Relaxed structures from a DFT study of Hf on Al's site next to N on O's site in Al2O3 (R-3c)

They can include metastable forms and reference structures, such as a clean host or a free molecule. Learned potentials proposed many of the starting structures, and made any amorphous part.

A periodic cell (Al75HfNO113, charge +1, net moment 1 μB), relaxed in HSE06:
190
Lattice="4.7529 10.9763 -4.3267 7.1293 -9.6043 -4.3267 -11.8822 -1.372 -4.3267" pbc="T T T"
O -0.729 -1.484 -11.906
O 1.649 0.115 -11.907
O -0.918 1.372 -11.908
Al -0.003 -0.003 -11.067
Al 0.004 -2.746 -10.58
Al -2.378 1.372 -10.576
Al 2.374 1.372 -10.575
O 0.723 -1.261 -9.754
O -1.639 -5.367 -9.73
O -3.822 -4.118 -9.734
O 0.923 -4.117 -9.736
O -1.645 -2.854 -9.74
O 3.101 -2.856 -9.744
O -4.022 -1.262 -9.739
O 5.48 -1.257 -9.739
O -1.458 -0.002 -9.743
O 3.296 0.002 -9.741
O -4.023 1.262 -9.732
O 0.722 1.262 -9.747
O 5.472 1.262 -9.726
O -1.651 2.856 -9.739
O 3.102 2.851 -9.731
O -3.83 4.111 -9.73
O 0.922 4.114 -9.739
O -1.65 5.375 -9.73
Al -4.756 -5.479 -8.883
Al 0.007 -5.48 -8.884
Al -2.376 -1.376 -8.9
Al 2.369 -1.372 -8.924
Al 7.128 -1.367 -8.9
Al -4.748 2.745 -8.89
Al -0.007 2.744 -8.909
Al 4.752 2.752 -8.901
Al -2.372 6.853 -8.885
Al -4.753 -8.223 -8.395
Al -2.375 -4.119 -8.413
Al 2.376 -4.12 -8.418
Al -4.732 0.012 -8.408
Al -0.019 -0.003 -8.432
Al 4.752 -0.009 -8.415
Al 9.505 0.004 -8.415
Al -2.376 4.12 -8.412
Al 2.375 4.123 -8.419
Al -4.757 8.23 -8.399
O -0.923 -9.604 -7.572
O -3.101 -8.344 -7.576
O -0.728 -6.753 -7.573
O -5.483 -6.75 -7.562
O -3.297 -5.487 -7.57
O 1.456 -5.488 -7.569
O -5.483 -4.235 -7.566
O -0.728 -4.233 -7.572
O 4.019 -4.227 -7.571
O -3.097 -2.638 -7.573
O 1.638 -2.643 -7.584
O 6.405 -2.629 -7.577
O -5.625 -1.395 -7.567
O -0.925 -1.374 -7.579
O 3.834 -1.397 -7.599
O 8.586 -1.362 -7.574
O -3.099 -0.113 -7.574
O 1.629 -0.126 -7.614
O 6.397 -0.113 -7.569
O -5.455 1.496 -7.559
O -0.74 1.488 -7.587
O 8.778 1.485 -7.571
O 6.199 2.735 -7.569
O -3.289 2.75 -7.568
O 1.438 2.752 -7.585
O -5.475 4.006 -7.567
O -0.73 4.012 -7.573
O 4.029 4.005 -7.583
O 8.776 4.002 -7.569
O -7.85 5.6 -7.573
O -3.103 5.602 -7.571
O 1.65 5.602 -7.574
O -5.673 6.858 -7.571
O -0.923 6.864 -7.571
O -3.106 8.126 -7.577
O 4.006 1.463 -7.543
Al 2.317 1.363 -6.804
Al -7.129 -6.865 -6.726
Al -2.377 -6.857 -6.731
Al 2.376 -6.858 -6.723
Al -4.732 -2.766 -6.724
Al 4.764 -2.752 -6.734
Al -0.013 -2.75 -6.737
Al 9.515 -2.718 -6.731
Al -7.066 1.43 -6.673
Al -2.379 1.37 -6.736
Al 7.133 1.366 -6.729
Al -4.751 5.492 -6.731
Al 0 5.501 -6.734
Al 4.752 5.492 -6.737
Al -2.375 9.604 -6.729
Al -2.387 -1.38 -6.261
Al 2.375 -1.437 -6.307
Al 7.15 -1.38 -6.261
Al -0.031 2.766 -6.272
Al 4.76 2.75 -6.261
Al 2.374 6.882 -6.264
Al 2.371 -9.599 -6.239
Al -4.756 -5.494 -6.245
Al 0.001 -5.489 -6.247
Al 4.732 -5.477 -6.246
Al -7.081 -1.374 -6.205
Al -9.516 2.79 -6.222
Al -4.725 2.758 -6.245
Al 7.13 6.836 -6.247
Al -2.377 6.862 -6.248
N 3.2 0.067 -5.478
O 0.86 1.349 -5.457
O 3.086 2.734 -5.451
O 3.102 -8.121 -5.399
O 0.921 -6.86 -5.407
O 5.665 -6.857 -5.403
O -1.649 -5.602 -5.412
O 3.099 -5.605 -5.403
O 7.847 -5.591 -5.385
O -8.774 -4.015 -5.404
O -4.024 -4.009 -5.408
O 0.727 -4.007 -5.408
O 5.481 -4.015 -5.404
O -6.2 -2.752 -5.398
O 3.303 -2.77 -5.413
O -1.456 -2.745 -5.415
O -8.774 -1.474 -5.431
O -4.023 -1.488 -5.402
O 0.729 -1.49 -5.421
O 5.521 -1.524 -5.409
O -6.38 0.122 -5.369
O -1.673 0.108 -5.419
O -8.591 1.374 -5.429
O -3.827 1.378 -5.402
O 5.685 1.375 -5.397
O -6.386 2.643 -5.397
O -1.652 2.637 -5.404
O -4.019 4.234 -5.405
O 0.72 4.241 -5.412
O 5.479 4.228 -5.404
O -1.458 5.494 -5.406
O 3.31 5.528 -5.42
O 5.487 6.747 -5.407
O 0.728 6.756 -5.416
O 3.103 8.352 -5.412
O 0.919 9.609 -5.408
Al 4.746 -8.232 -4.559
Al -2.376 -4.117 -4.574
Al 2.373 -4.127 -4.565
Al 4.881 -0.063 -4.553
Al -9.504 0.003 -4.556
Al -4.734 0.002 -4.55
Al -0.067 -0.046 -4.598
Al -2.377 4.124 -4.562
Al 2.367 4.236 -4.589
Al 4.749 8.227 -4.565
Al 2.375 -6.868 -4.082
Al 0.001 -2.757 -4.089
Al 4.75 -2.768 -4.088
Al -4.753 -2.742 -4.081
Al -7.118 1.368 -4.058
Al -2.381 1.384 -4.086
Al -0.014 5.502 -4.087
Al 4.77 5.494 -4.086
Hf 2.413 1.409 -3.981
O -0.922 -4.116 -3.252
O -0.756 -1.272 -3.257
O -0.709 1.256 -3.254
O 1.653 5.427 -3.255
O 1.648 -5.388 -3.242
O 3.83 -4.124 -3.239
O -3.107 -2.856 -3.247
O 1.65 -2.877 -3.242
O -5.477 -1.258 -3.236
O 4.036 -1.254 -3.242
O 1.408 -0.135 -3.238
O -3.295 0.008 -3.242
O -5.476 1.264 -3.227
O 4.204 1.277 -3.174
O -3.103 2.858 -3.238
O 1.557 3.008 -3.212
O -0.938 4.131 -3.239
O 3.823 4.113 -3.247
Al -2.393 -1.372 -2.405
Al 2.397 -1.441 -2.366
Al -0.069 2.77 -2.36
Al -0.025 -0.028 -1.909
O 0.923 -1.382 -1.071
O -1.656 -0.108 -1.082
O 0.741 1.479 -1.115

A periodic cell (Al75HfNO113), relaxed in HSE06:
190
Lattice="4.7529 10.9763 -4.3267 7.1293 -9.6043 -4.3267 -11.8822 -1.372 -4.3267" pbc="T T T"
O -0.725 -1.476 -11.902
O 1.65 0.098 -11.888
O -0.933 1.37 -11.892
Al -0.005 0.002 -11.051
Al 0.013 -2.734 -10.573
Al -2.377 1.378 -10.579
Al 2.385 1.369 -10.56
O -1.567 -5.232 -9.711
O -3.83 -4.106 -9.727
O 0.941 -4.103 -9.728
O 3.109 -2.85 -9.73
O -1.647 -2.803 -9.743
O -4.024 -1.257 -9.737
O 0.731 -1.254 -9.733
O 5.479 -1.26 -9.733
O -1.452 0.012 -9.735
O 3.298 -0.005 -9.727
O -4.02 1.26 -9.741
O 0.731 1.266 -9.74
O 5.483 1.258 -9.736
O -1.654 2.857 -9.732
O 3.104 2.858 -9.741
O -3.833 4.118 -9.733
O 0.922 4.114 -9.737
O -1.656 5.381 -9.722
Al 0.049 -5.47 -8.87
Al 2.378 -1.37 -8.887
Al 7.129 -1.363 -8.896
Al -2.373 -1.349 -8.894
Al -4.745 2.741 -8.899
Al -0.004 2.744 -8.892
Al 4.753 2.74 -8.898
Al -2.378 6.86 -8.888
Al -4.809 -5.43 -8.842
Al -4.801 -8.234 -8.402
Al -2.36 -4.085 -8.401
Al 2.387 -4.102 -8.409
Al -4.743 -0.012 -8.425
Al 0.005 0.003 -8.409
Al 4.751 -0.001 -8.41
Al 9.509 0.013 -8.422
Al -2.376 4.118 -8.408
Al 2.376 4.115 -8.412
Al -4.75 8.21 -8.41
O -3.108 -8.337 -7.592
O -0.734 -6.751 -7.592
O -3.295 -5.483 -7.582
O 1.461 -5.484 -7.569
O -5.497 -4.218 -7.56
O 4.016 -4.22 -7.563
O -3.101 -2.625 -7.568
O 1.651 -2.629 -7.567
O 6.398 -2.624 -7.569
O -5.665 -1.38 -7.577
O -0.917 -1.368 -7.569
O 3.833 -1.371 -7.566
O 8.577 -1.335 -7.574
O -3.1 -0.112 -7.577
O 1.654 -0.114 -7.578
O 6.398 -0.107 -7.571
O -5.444 1.476 -7.581
O -0.731 1.486 -7.581
O 4.028 1.481 -7.585
O 8.775 1.488 -7.577
O -3.291 2.746 -7.569
O 1.454 2.744 -7.58
O 6.21 2.743 -7.579
O -5.469 4.006 -7.572
O -0.731 4.005 -7.579
O 4.03 4.005 -7.586
O 8.771 4.007 -7.571
O -7.844 5.614 -7.576
O -3.105 5.6 -7.566
O 1.648 5.601 -7.58
O -5.67 6.858 -7.565
O -0.924 6.86 -7.574
O -3.104 8.115 -7.567
O -0.917 -9.623 -7.543
O -5.505 -6.74 -7.534
O -0.715 -4.216 -7.549
Al -7.053 1.329 -6.752
Al -7.145 -6.858 -6.717
Al -2.38 -6.859 -6.724
Al 2.378 -6.861 -6.727
Al -4.75 -2.741 -6.724
Al 0.007 -2.736 -6.72
Al 4.749 -2.738 -6.725
Al 9.518 -2.659 -6.742
Al -2.372 1.37 -6.735
Al 2.379 1.371 -6.731
Al 7.131 1.374 -6.735
Al -4.747 5.488 -6.726
Al -0.004 5.489 -6.741
Al 4.751 5.482 -6.736
Al -2.372 9.592 -6.719
Al 2.374 -9.608 -6.251
Al -2.371 -1.376 -6.251
Al 4.764 2.743 -6.263
Al -4.74 2.751 -6.251
Al -4.763 -5.495 -6.229
Al -0.003 -5.481 -6.241
Al 4.743 -5.48 -6.245
Al -7.127 -1.384 -6.249
Al 2.375 -1.366 -6.245
Al 7.12 -1.365 -6.249
Hf -9.56 2.684 -6.192
Al 0.001 2.74 -6.25
Al -2.377 6.86 -6.247
Al 2.373 6.854 -6.246
Al 7.124 6.859 -6.249
O 0.909 1.339 -5.453
O 3.123 2.62 -5.456
O 3.093 -8.123 -5.41
O 0.916 -6.861 -5.417
O 5.634 -6.886 -5.424
O -1.652 -5.601 -5.413
O 3.097 -5.599 -5.407
O -8.781 -4.013 -5.402
O -4.026 -4.01 -5.41
O 0.728 -4.006 -5.4
O 5.453 -3.988 -5.394
O -6.207 -2.748 -5.405
O -1.456 -2.746 -5.406
O 3.286 -2.737 -5.4
O -8.778 -1.506 -5.4
O -4.016 -1.494 -5.408
O 0.725 -1.49 -5.408
O 5.476 -1.479 -5.404
O -6.356 0.088 -5.416
O -1.655 0.107 -5.417
O 3.104 0.108 -5.404
O -3.83 1.37 -5.41
O 5.68 1.373 -5.412
O -6.397 2.624 -5.407
O -1.647 2.632 -5.406
O -4.022 4.231 -5.405
O 5.5 4.229 -5.429
O 0.712 4.255 -5.446
O -1.464 5.494 -5.408
O 3.298 5.473 -5.414
O 5.478 6.749 -5.408
O 0.715 6.767 -5.425
O 3.1 8.339 -5.406
O 0.92 9.608 -5.413
O 7.672 -5.57 -5.329
O -8.49 1.23 -5.347
Al 4.734 -8.24 -4.572
Al -2.377 -4.117 -4.565
Al 2.371 -4.116 -4.562
Al -4.734 -0.016 -4.568
Al -0.005 -0.006 -4.575
Al 4.751 0.007 -4.567
Al -2.377 4.119 -4.564
Al 2.356 4.068 -4.62
Al 4.748 8.233 -4.565
Al -9.523 -0.066 -4.527
Al 2.373 -6.858 -4.086
Al -4.753 -2.749 -4.083
Al -0.003 -2.748 -4.081
Al 4.725 -2.733 -4.082
Al -7.103 1.341 -4.064
Al -2.395 1.366 -4.099
Al 2.359 1.375 -4.078
Al -0.005 5.504 -4.103
Al 4.769 5.492 -4.102
O -0.768 1.217 -3.254
O -3.113 2.855 -3.251
N 1.594 2.861 -3.305
O 3.931 4.096 -3.278
O 1.655 5.499 -3.289
O 1.646 -5.377 -3.248
O -0.923 -4.121 -3.244
O 3.822 -4.113 -3.239
O -3.105 -2.859 -3.248
O 1.644 -2.86 -3.238
O -5.48 -1.267 -3.243
O -0.734 -1.275 -3.243
O 4.019 -1.261 -3.236
O -3.303 -0.008 -3.25
O 1.443 -0.021 -3.245
O 4.048 1.246 -3.247
O -5.472 1.255 -3.241
O -0.952 4.138 -3.246
Al -0.067 2.7 -2.475
Al -2.379 -1.378 -2.408
Al 2.369 -1.377 -2.401
Al -0.001 -0.009 -1.923
O 0.919 -1.377 -1.075
O -1.652 -0.117 -1.082
O 0.714 1.482 -1.061

A periodic cell (Al75HfNO113, charge -1, net moment 1 μB), relaxed in HSE06:
190
Lattice="4.7529 10.9763 -4.3267 7.1293 -9.6043 -4.3267 -11.8822 -1.372 -4.3267" pbc="T T T"
O -0.724 -1.473 -11.904
O 1.652 0.099 -11.888
O -0.936 1.374 -11.889
Al -0.001 0.007 -11.055
Al 0.006 -2.735 -10.574
Al -2.376 1.379 -10.579
Al 2.387 1.366 -10.57
O -1.552 -5.194 -9.703
O -3.835 -4.102 -9.729
O 0.944 -4.1 -9.728
O -1.651 -2.789 -9.749
O 3.109 -2.848 -9.73
O -4.026 -1.254 -9.736
O 0.73 -1.255 -9.733
O 5.477 -1.26 -9.732
O -1.452 0.015 -9.734
O 3.297 -0.008 -9.721
O -4.018 1.259 -9.738
O 0.731 1.262 -9.736
O 5.486 1.255 -9.728
O -1.655 2.856 -9.727
O 3.106 2.858 -9.741
O -3.832 4.118 -9.733
O 0.922 4.114 -9.74
O -1.656 5.381 -9.721
Al -4.806 -5.453 -8.869
Al 0.05 -5.474 -8.872
Al 2.376 -1.369 -8.886
Al 7.127 -1.364 -8.896
Al -2.374 -1.347 -8.895
Al -4.746 2.739 -8.896
Al -0.002 2.745 -8.891
Al 4.752 2.74 -8.897
Al -2.378 6.86 -8.889
Al -4.794 -8.228 -8.415
Al -2.359 -4.086 -8.409
Al 2.386 -4.102 -8.411
Al -4.746 -0.01 -8.417
Al 0.006 0.006 -8.41
Al 4.748 0 -8.407
Al 9.508 0.012 -8.42
Al -2.375 4.118 -8.408
Al 2.377 4.114 -8.421
Al -4.75 8.221 -8.412
O -3.109 -8.354 -7.574
O -0.726 -6.755 -7.596
O -3.297 -5.486 -7.59
O 1.462 -5.482 -7.568
O -5.494 -4.223 -7.566
O 4.008 -4.217 -7.564
O -3.097 -2.626 -7.569
O 1.649 -2.627 -7.568
O 6.385 -2.615 -7.573
O -5.657 -1.389 -7.581
O -0.914 -1.366 -7.567
O 3.829 -1.37 -7.565
O 8.573 -1.329 -7.574
O -3.097 -0.111 -7.574
O 1.654 -0.112 -7.577
O 6.395 -0.104 -7.57
O -5.44 1.473 -7.573
O -0.73 1.487 -7.58
O 4.027 1.482 -7.583
O 8.773 1.488 -7.575
O -3.288 2.746 -7.568
O 1.454 2.746 -7.583
O 6.208 2.743 -7.579
O -5.461 4.009 -7.577
O -0.73 4.007 -7.58
O 4.03 4.007 -7.591
O 8.763 4.006 -7.564
O -7.843 5.616 -7.58
O -3.105 5.599 -7.566
O 1.65 5.602 -7.586
O -5.669 6.862 -7.566
O -0.925 6.858 -7.578
O -3.102 8.113 -7.567
O -0.906 -9.633 -7.52
O -5.513 -6.743 -7.523
O -0.714 -4.213 -7.543
Al 9.507 -2.677 -6.754
Al -7.147 -6.859 -6.716
Al -2.379 -6.865 -6.747
Al 2.376 -6.863 -6.727
Al -4.746 -2.747 -6.727
Al 0.008 -2.736 -6.718
Al 4.743 -2.739 -6.724
Al -7.079 1.334 -6.74
Al -2.368 1.373 -6.73
Al 2.379 1.377 -6.723
Al 7.128 1.376 -6.731
Al -4.748 5.489 -6.727
Al 0 5.49 -6.738
Al 4.749 5.482 -6.736
Al -2.368 9.589 -6.715
Al 2.373 -9.61 -6.251
Al -2.366 -1.375 -6.252
Al -4.742 2.745 -6.251
Al 4.758 2.747 -6.256
Al -4.764 -5.5 -6.242
Al -0.005 -5.481 -6.245
Al 4.747 -5.488 -6.244
Al -7.121 -1.378 -6.244
Al 2.373 -1.361 -6.244
Al 7.118 -1.365 -6.25
Hf -9.509 2.702 -6.174
Al 0.009 2.747 -6.242
Al 2.372 6.85 -6.245
Al -2.377 6.859 -6.248
Al 7.124 6.859 -6.249
O 0.908 1.338 -5.46
O 3.12 2.626 -5.458
O 0.713 4.262 -5.45
O 3.087 -8.126 -5.406
O 0.915 -6.86 -5.417
O 5.603 -6.901 -5.425
O -1.652 -5.601 -5.418
O 3.094 -5.599 -5.408
O -8.78 -4.017 -5.401
O -4.024 -4.014 -5.415
O 0.729 -4.005 -5.4
O 5.437 -3.982 -5.396
O -6.202 -2.752 -5.406
O -1.453 -2.746 -5.405
O 3.279 -2.734 -5.4
O -8.777 -1.515 -5.398
O -4.004 -1.502 -5.406
O 0.724 -1.488 -5.406
O 5.472 -1.476 -5.405
O -6.309 0.064 -5.419
O -1.65 0.107 -5.414
O 3.104 0.109 -5.405
O -3.818 1.371 -5.408
O 5.68 1.375 -5.411
O -6.384 2.628 -5.402
O -1.644 2.634 -5.407
O -4.022 4.231 -5.407
O 5.514 4.234 -5.446
O -1.468 5.496 -5.41
O 3.304 5.477 -5.421
O 0.705 6.779 -5.444
O 5.481 6.751 -5.41
O 3.099 8.337 -5.407
O 0.919 9.608 -5.412
O 7.599 -5.594 -5.34
O -8.412 1.148 -5.349
Al 4.731 -8.243 -4.57
Al -2.376 -4.119 -4.567
Al 2.372 -4.115 -4.563
Al -9.52 -0.033 -4.55
Al -4.716 -0.02 -4.567
Al 0.001 0.003 -4.568
Al 4.748 0.008 -4.563
Al -2.377 4.12 -4.562
Al 2.359 4.085 -4.567
Al 4.75 8.232 -4.565
Al 2.371 -6.858 -4.086
Al -4.751 -2.752 -4.085
Al -0.002 -2.745 -4.08
Al 4.73 -2.735 -4.083
Al -7.099 1.32 -4.071
Al -2.382 1.372 -4.09
Al 2.362 1.391 -4.066
Al -0.011 5.504 -4.1
Al 4.772 5.488 -4.106
O 1.645 -5.374 -3.251
O -3.101 -2.859 -3.251
O 4.059 1.231 -3.253
O -3.121 2.855 -3.255
N 1.599 2.86 -3.305
O -0.967 4.14 -3.252
O 3.982 4.076 -3.321
O 1.622 5.536 -3.325
O -0.921 -4.119 -3.248
O 3.821 -4.114 -3.239
O 1.644 -2.859 -3.238
O -5.471 -1.274 -3.235
O -0.734 -1.273 -3.242
O 4.022 -1.268 -3.235
O -3.296 -0.007 -3.248
O 1.446 -0.023 -3.247
O -0.76 1.229 -3.246
O -5.468 1.25 -3.238
Al -0.033 2.733 -2.451
Al -2.377 -1.38 -2.405
Al 2.372 -1.374 -2.399
Al -0.003 -0.001 -1.922
O 0.917 -1.38 -1.078
O -1.658 -0.123 -1.08
O 0.7 1.462 -1.048

A periodic cell (Al75HfNO113, charge +1, net moment 1 μB), relaxed in DD-r2SCAN (32.2% exact exchange):
190
Lattice="4.7188 10.8976 -4.2966 7.0782 -9.5354 -4.2966 -11.797 -1.3622 -4.2966" pbc="T T T"
O -0.725 -1.475 -11.823
O 1.636 0.113 -11.825
O -0.911 1.361 -11.826
Al -0.004 -0.004 -10.989
Al 0.003 -2.728 -10.508
Al -2.362 1.361 -10.504
Al 2.356 1.361 -10.503
O -1.628 -5.33 -9.663
O -3.796 -4.089 -9.667
O 0.915 -4.089 -9.668
O -1.633 -2.834 -9.672
O 3.078 -2.836 -9.677
O -3.993 -1.254 -9.671
O 0.717 -1.254 -9.686
O 5.44 -1.25 -9.672
O -1.449 -0.003 -9.675
O 3.271 0.001 -9.674
O -3.994 1.252 -9.664
O 0.717 1.252 -9.679
O 5.433 1.252 -9.659
O -1.64 2.833 -9.672
O 3.079 2.829 -9.664
O -3.804 4.08 -9.663
O 0.913 4.084 -9.671
O -1.638 5.335 -9.663
Al 2.351 -1.364 -8.862
Al -4.723 -5.44 -8.821
Al 0.005 -5.442 -8.822
Al -2.359 -1.368 -8.838
Al 7.076 -1.359 -8.837
Al -4.715 2.723 -8.827
Al -0.008 2.723 -8.846
Al 4.716 2.729 -8.837
Al -2.356 6.802 -8.822
Al -2.359 -4.091 -8.356
Al 2.358 -4.092 -8.36
Al -4.697 0.011 -8.351
Al -0.019 -0.004 -8.375
Al 4.716 -0.01 -8.358
Al 9.436 0.002 -8.357
Al -2.36 4.089 -8.355
Al 2.357 4.093 -8.362
Al -4.72 -8.165 -8.338
Al -4.725 8.169 -8.342
O 1.617 -0.126 -7.561
O -0.916 -9.536 -7.521
O -3.08 -8.285 -7.524
O -5.446 -6.703 -7.509
O -0.724 -6.707 -7.521
O 1.445 -5.451 -7.517
O -3.274 -5.449 -7.518
O -5.445 -4.205 -7.513
O -0.725 -4.204 -7.52
O 3.988 -4.197 -7.518
O -3.075 -2.621 -7.52
O 1.624 -2.626 -7.533
O 6.357 -2.612 -7.524
O -5.582 -1.387 -7.514
O -0.918 -1.365 -7.526
O 3.806 -1.388 -7.546
O 8.524 -1.353 -7.522
O -3.077 -0.113 -7.522
O 6.349 -0.113 -7.516
O -5.416 1.483 -7.506
O -0.735 1.475 -7.534
O 3.976 1.452 -7.493
O 8.714 1.473 -7.519
O -3.265 2.729 -7.515
O 1.427 2.731 -7.533
O 6.155 2.714 -7.516
O -5.437 3.976 -7.515
O -0.727 3.983 -7.52
O 3.998 3.976 -7.53
O 8.712 3.972 -7.516
O -7.795 5.558 -7.521
O -3.083 5.56 -7.519
O 1.636 5.56 -7.521
O -5.632 6.808 -7.518
O -0.917 6.813 -7.518
O -3.085 8.067 -7.525
Al 2.299 1.354 -6.757
Al -7.079 -6.817 -6.678
Al -2.361 -6.809 -6.684
Al 2.358 -6.81 -6.675
Al -4.697 -2.749 -6.676
Al -0.015 -2.732 -6.69
Al 4.728 -2.733 -6.686
Al 9.446 -2.699 -6.683
Al -2.362 1.359 -6.688
Al 7.081 1.355 -6.682
Al -4.718 5.451 -6.683
Al -0.002 5.46 -6.686
Al 4.717 5.451 -6.69
Al -2.359 9.534 -6.681
Al -7.014 1.418 -6.627
Al 2.356 -1.43 -6.266
Al 2.353 -9.532 -6.197
Al -4.723 -5.456 -6.203
Al 0 -5.452 -6.204
Al 4.696 -5.439 -6.203
Al -7.03 -1.366 -6.161
Al -2.37 -1.371 -6.218
Al 7.097 -1.371 -6.218
Al -4.691 2.736 -6.202
Al -0.031 2.746 -6.229
Al 4.726 2.729 -6.219
Al -9.451 2.77 -6.18
Al -2.361 6.811 -6.206
Al 2.356 6.831 -6.222
Al 7.077 6.786 -6.204
O 3.079 -8.065 -5.362
O 0.912 -6.813 -5.37
O 5.622 -6.809 -5.366
O -1.638 -5.563 -5.374
O 3.075 -5.566 -5.366
O -8.712 -3.988 -5.367
O -3.995 -3.983 -5.371
O 0.721 -3.981 -5.371
O 5.44 -3.988 -5.366
O 3.277 -2.752 -5.376
O -6.156 -2.734 -5.36
O -1.447 -2.727 -5.378
O -8.712 -1.463 -5.395
O -3.994 -1.478 -5.364
O 0.724 -1.481 -5.385
O 5.481 -1.514 -5.371
O -1.662 0.105 -5.381
N 3.177 0.063 -5.437
O 0.853 1.338 -5.419
O -8.531 1.361 -5.395
O -3.801 1.367 -5.364
O 5.643 1.363 -5.359
O -6.341 2.623 -5.36
O -1.641 2.617 -5.367
O 3.062 2.714 -5.413
O -3.991 4.202 -5.367
O 0.713 4.209 -5.375
O 5.439 4.195 -5.366
O -1.449 5.453 -5.369
O 3.284 5.488 -5.382
O 0.721 6.708 -5.378
O 5.447 6.698 -5.369
O 3.08 8.29 -5.375
O 0.91 9.538 -5.371
O 7.789 -5.55 -5.347
O -6.334 0.119 -5.331
Al -0.067 -0.048 -4.566
Al 2.347 4.206 -4.557
Al 4.711 -8.174 -4.527
Al -2.359 -4.089 -4.541
Al 2.355 -4.099 -4.532
Al 4.849 -0.064 -4.516
Al -9.437 0.001 -4.523
Al -4.7 0.001 -4.518
Al -2.361 4.094 -4.529
Al 4.714 8.166 -4.533
Al 2.357 -6.82 -4.054
Al -4.719 -2.724 -4.053
Al 0 -2.739 -4.062
Al 4.715 -2.749 -4.06
Al -2.364 1.373 -4.058
Al -0.015 5.462 -4.06
Al 4.735 5.452 -4.059
Al -7.067 1.357 -4.032
Hf 2.394 1.401 -3.946
O 1.635 -5.351 -3.219
O -0.915 -4.088 -3.23
O 3.802 -4.096 -3.216
O 1.637 -2.858 -3.22
O -3.086 -2.836 -3.225
O -5.438 -1.251 -3.213
O -0.753 -1.266 -3.235
O 4.008 -1.247 -3.217
O 1.396 -0.141 -3.217
O -3.271 0.007 -3.219
O -0.704 1.247 -3.232
O -5.437 1.254 -3.205
O 4.179 1.266 -3.152
O -3.082 2.835 -3.215
O 1.54 2.992 -3.19
O -0.932 4.102 -3.216
O 3.794 4.08 -3.226
O 1.64 5.39 -3.233
Al -2.377 -1.364 -2.388
Al 2.379 -1.433 -2.35
Al -0.071 2.751 -2.344
Al -0.025 -0.03 -1.897
O 0.915 -1.374 -1.064
O -1.645 -0.107 -1.075
O 0.736 1.467 -1.11
